Calculated properties

MoO$_{2}$Cl$_{2}$(ads) → MoOCl$_{2}$(ads) + O(ads) on tetragonal MoSi$_{2}$(110) (Mo/Si termination) was studied in harmonic transition-state theory on RPBE//rev-vdW-DF2 (remark: it probably has a faster way to split), where its log10 of the rate constant of the forward reaction in s⁻¹ at 200 °C equals 9.0, its log10 of the rate constant of the forward reaction in s⁻¹ at 300 °C equals 9.7, its log10 of the rate constant of the forward reaction in s⁻¹ at 400 °C equals 10.2, its log10 of the backward rate constant in site⁻¹ s⁻¹ at 300 °C and unit coverages equals 8.9 and its base-10 logarithm of the reactive sticking coefficient at 300 °C equals 0.0.

The reaction AlBr2* + F* → AlFBr2(g) at the added Al atom (originally bonded to 5 F) on α-AlF3(01-12) with one added AlF3 unit (1.92 nm² cell) was studied in r2SCAN+rVV10 (remark: not checked against measurements; a state may be metastable), where its desorption energy of the etching product equals 3.11 eV.